formula  case  functional  remark  result
Ge(111), with one H on each top Ge atom  etch step (*Ge)3GeBr + Br(g) → (*Ge)2GeBr2 + *Ge• (Br• breaking the Ge-Ge back bond), 1.25 nm² cell  rev-vdW-DF2//r2SCAN+rVV10  not checked against measurements; its electronic state is in doubt; without the halogen atom's spin-orbit coupling  product energy with respect to the separated reactants -0.77 eV
amorphous phase of Al3O3N  reaction Al-N + NH3 → Al-NH2 + H-N of one molecule with one Al-N bond, at one 1.92 Å bond picked as typical, with the attacked Al bonded to 2 O and 2 N, and the leaving N to 4 Al at angles of 100°, 101° and 113° to the bond  rev-vdW-DF2 on r2SCAN+rVV10 geometries  the same calculation in r2SCAN+rVV10 missed its lab check on reaction energies; a learned potential made the glass; other bonds change too; the search is unsure in glasses with a metal; includes a lasting rearrangement of the glass  reaction energy relative to the gas-phase molecule and the pristine glass (negative = exothermic) 2.12 eV
Si(001)-(2×1) with SB steps having rebonded edges and H passivation away from the reaction site  reaction Br* + H* → HBr(g) (recombinative desorption) at the two atoms of the upper terrace's last dimer (Si-Br and Si-H), 4.73 nm² cell  r2SCAN+rVV10  not checked against measurements; a structure isn't fully relaxed  reaction energy to the separated products 3.01 eV
Ir(CH2CHCH)* → Ir* + CH2CHCH* (IrAl(110), Al/Ir-terminated, precovered with 5.9 Al(CH3) nm⁻²)  1.02 nm² cell  RPBE//rev-vdW-DF2  this method puts whole depositions too far uphill; the layer rearranges into a higher form than its reference, and a lower one may exist; an adsorbed state may be short-lived  reaction energy with each species adsorbed separately 0.76 eV
the reaction Ir(CH2CHCH2)* → Ir* + CH2CHCH2* on Ir(100)  -  optB88-vdW//rev-vdW-DF2  this method puts whole depositions too far uphill  reaction energy with each species adsorbed separately -0.04 eV
fluorinated anatase TiO2(101), with 5.2 terminal F and 5.2 bridging F per nm²  etch step *TiF2 + *O + HF(g) + H2O(g) → *TiF2-F + *O-H + H2O(g), where F is shared with Ti (HF splitting its H-F bond over TiF2 and O, with H2O as the proton's relay), 1.16 nm² cell  RPBE//r2SCAN+rVV10  not checked against measurements; the product is barely a minimum  E(adsorbed products) − E(separated reactants) 1.03 eV; ΔE_des of the gaseous product 0.26 eV
the reaction cyclo[CH2CH2CH2CHCH2CH2CHCH]* → cod* + H* on Rh(100)  cod: 1,5-cyclooctadiene  r2SCAN+rVV10//rev-vdW-DF2  not checked against measurements  reaction energy with each species adsorbed separately -0.32 eV
clean (001) surface of InAs in the β2(2×4) structure  reaction Sb(CH3)3(g) → Sb(CH3)2* + CH3* (dissociative adsorption) at the two atoms of one dimer (bare As and bare As), the dimer is a top one, 2.96 nm² cell  RPBE//r2SCAN+rVV10  not checked against measurements  energy of reaction from isolated reactants to product, at the best site identified 0.42 eV
reaction Hacac* → acac* + H* on Ni/Si-terminated NiSi(010) (axes b < a < c)  Hacac: acetylacetone (enol), acac: acetylacetonate  r2SCAN+rVV10//rev-vdW-DF2  not checked against measurements  reaction energy with each species adsorbed separately -1.13 eV
Ru(10-10) with 1.1 Cl/nm² on the terrace  etch step *RuOCl2 + *Cl → RuOCl3(g) (the Ru is an adatom, and takes Cl from the terrace), 0.92 nm² cell  RPBE//r2SCAN+rVV10  not checked against measurements; its electronic state is in doubt; r2SCAN+rVV10's magnetism here may be an artefact  surface reaction energy before product desorption 0.56 eV
decomposition of adsorbed Pt(PF3)2 to adsorbed Pt(PF3) and adsorbed PF3 on the Pt(111) surface  -  r2SCAN+rVV10//rev-vdW-DF2  this method puts whole depositions too far uphill  reaction energy with each species adsorbed separately -0.18 eV
AlHF* → AlF* + H* on the Al-terminated NiAl(100) surface  -  RPBE//rev-vdW-DF2  this method puts whole depositions too far uphill  reaction energy with each species adsorbed separately -0.34 eV
reaction dmap* → CH3N(CH3)CH2C(CH3)O* + H* on Ni-terminated δ-Ni2Si(100) (axes b < a < c) precovered with 15.3 Si per nm²  1.05 nm² cell, dmap: 1-dimethylamino-2-propoxide  rev-vdW-DF2  not checked against measurements; the surface itself rearranges  reaction energy with each species adsorbed separately 0.14 eV
clean In2O3(111) surface of the bixbyite phase  ligand transfer O* + MoF6 → O-MoF5* + F*, which hands F to a top In atom (originally bonded to 5 O), 1.78 nm² cell  r2SCAN+rVV10  not checked against measurements; a halogen has also taken the site of a surface O  E_rxn at the lowest-energy site found, separated reactants → product -3.49 eV
dissociation of adsorbed SiH2I into adsorbed SiH2 and I on the Si/Ti-terminated Ti5Si3(0001) surface  -  RPBE//rev-vdW-DF2  not checked against measurements; the program warned about an electronic state  reaction energy with each species adsorbed separately -0.86 eV
hydroxylated monoclinic HfO2(-111), with 2.3 terminal OH and 2.3 bridging OH per nm²  reaction O-H* + ZrBr4 → O-ZrBr3* + HBr (first ligand exchange), 1.31 nm² cell  r2SCAN+rVV10  not checked against measurements  reaction energy ΔE at the best site sampled, with reactants and products at infinite separation -1.80 eV